DFT results

Crystal & Symmetry & Method & Remark & Formation energy referenced to the Pmm2 phases of Ge$_3$Si$_3$C$_2$ and Sn$_3$Si$_3$C$_2$ [meV per atom] \\
\hline
Sn$_5$GeSi$_6$C$_4$ & Fmm2, orthorhombic & TM & doubtful: it includes the strain energy of another functional's geometry & 24.45 \\